First-principles data

compound	symmetry	method	HSE06 gap's slope with pressure [meV per GPa]	HSE06 gap's slope with the logarithm of the volume [eV]
LaB3C3	Pm-3n	HSE06, on r2SCAN's cells	4.9	-1.24